First-principles data

Crystal & Space group & Case & Method & Remark & Result & measured \\
\hline
NNaO$_{3}$ & C2/c, no. 15 & - & r²SCAN & - & crystal density 2.22 g/cc; atomization energy per atom 3.85 eV per atom & NNaO3 (R-3c): density = 2.25 g/cm³ (298 K), cohesive energy = 1795.4 kJ/mol (enthalpy of atomisation at 298.15 K) \\
LuS$_{3}$Sc & Fddd, no. 70 & no spin & r²SCAN & - & B$_{0}$ 59 GPa & - \\
C$_{3}$CsCuN$_{6}$Th & P6$_{3}$, no. 173 & - & r2SCANh & - & formation energy from the elements -0.50 eV per atom & - \\
AgO$_{3}$Ta & R$\bar{3}$c, no. 167 & - & HSE & - & theoretical smallest direct band-gap energy E$_{g}$,dir 3.54 eV & - \\
Mn3SbN & Pm-3m & - & GGA-PBE & - & average volume per atom 12.9 Å^3/atom & - \\
F$_{4}$IKO & P2$_{1}$/m, no. 11 & - & HSE & - & theoretical smallest direct band-gap energy E$_{g}$,dir 6.75 eV & - \\
Al$_{2}$CaMn$_{2}$ & Immm, no. 71 & - & r²SCAN & - & average volume per atom 19.5 Å^3/atom & - \\
CsFeO$_{2}$ & P2$_{1}$2$_{1}$2$_{1}$, no. 19 & - & r2SCAN+rVV10 & - & theoretical E$_{gap}$ 2.82 eV & - \\
K3TaSe6 & P1 & - & r²SCAN & - & magnetic moment 0.00 Bohr magnetons per atom & - \\
Pd2TiIn & Fm-3m & - & r²SCAN & - & formation energy from the elements -0.62 eV per atom & - \\
Hg$_{3}$Rb$_{2}$S$_{4}$ & Ibam, no. 72 & - & r2SCAN+rVV10 & - & crystal density 6.10 g/cc; formation energy ΔE$_{cp}$ relative to the most competing phases -52 meV atom⁻¹; atomization energy per atom 2.51 eV per atom & - \\
AgCl$_{6}$Cs$_{2}$Hg & P4$_{2}$/mnm, no. 136 & - & r2SCAN+rVV10 & - & maximum spin polarization of the current over all directions 0.0 %; maximal altermagnetic spin-splitting energy 0.00 eV; average altermagnetic (AM) splitting of opposite-spin bands 0.000 eV & - \\
BaAs2O6 & Fd-3m & - & r²SCAN & - & theoretical E$_{gap}$ 2.00 eV & - \\
NiGaGe & Cmce & no spin & r²SCAN & - & crystal density 7.73 g/cc; atomization energy per atom 4.03 eV per atom; DOS at the Fermi level 0.307 per eV per atom & - \\
Cl$_{3}$IMgV & P3m1, no. 156 & - & r2SCAN+U & - & average volume per atom 26.0 Å^3/atom & - \\
Ag$_{12}$In$_{3}$Tm$_{5}$ & R$\bar{3}$m, no. 166 & no spin & GGA-PBE & - & B$_{0}$ 80 GPa & - \\
Cs3Cu2AuSb2 & C2/m & - & r²SCAN & - & crystal density 5.61 g/cc; atomization energy per atom 2.69 eV per atom & - \\
GdPbPd & P$\bar{6}$2m, no. 189 & - & GGA-PBE & - & average volume per atom 23.7 Å^3/atom & - \\
Bi$_{2}$KPd & P4/nmm, no. 129 & - & GGA-PBE & - & average volume per atom 33.1 Å^3/atom & - \\
TiMoB4 & P6/mmm & - & r²SCAN & - & formation energy from the elements -0.72 eV per atom & - \\
F$_{6}$Mn$_{2}$Rb & R$\bar{3}$m, no. 166 & - & r2SCAN+U & - & formation energy from the elements -2.93 eV per atom & - \\
cubic perovskite CsF$_{3}$Hg & - & - & r2SCAN+rVV10 & - & formation energy from the elements -2.25 eV per atom & - \\
Ba$_{2}$BiCrO$_{6}$ & Fm$\bar{3}$m, no. 225 & - & r2SCAN+rVV10 & the magnetic order is undecided & largest atom-resolved magnetic moment 2.42 μB; magnetisation μ$_{0M}$ 0.00 T; abs(P(E$_{F}$)) 0.0 %; lowest energy among non-FM spin configurations, referenced to FM -3 meV per magnetic atom & - \\
BiBr$_{3}$Li$_{4}$S$_{2}$ & P3m1, no. 156 & - & r2SCAN+D4 & - & magnetic moment 0.00 Bohr magnetons per atom & - \\
Ge3As4Te2 & P-3m1 & - & r2SCAN+rVV10 & - & theoretical E$_{gap}$ 0.00 eV & - \\
MnTe$_{2}$Tl & P$\bar{3}$m1, no. 164 & - & r²SCAN & - & magnetic moment 1.02 Bohr magnetons per atom & - \\
Cs$_{3}$IPt & Pm$\bar{3}$m, no. 221 & - & r2SCAN+rVV10 & - & magnetic moment 0.00 Bohr magnetons per atom & - \\
BCoV & Pnma, no. 62 & - & r²SCAN & - & B$_{0}$ 284 GPa & - \\
Br$_{2}$Hg$_{3}$Se$_{2}$ & I2$_{1}$3, no. 199 & - & HSE & - & theoretical smallest direct band-gap energy E$_{g}$,dir 2.63 eV & Br2Hg3Se2 (C2/m): band gap = 2.22 eV (direct) \\
BeFO$_{3}$P & C2/m, no. 12 & - & r2SCAN+rVV10 & - & formation energy from the elements -2.77 eV per atom & - \\
La2Mn2O3S2 & I4/mmm & - & r²SCAN & - & formation energy from the elements -2.59 eV per atom & - \\
GdNiBi & F-43m & - & r²SCAN & - & crystal density 10.32 g/cc; formation energy ΔE$_{cp}$ relative to the most competing phases 4 meV atom⁻¹; atomization energy per atom 4.37 eV per atom & - \\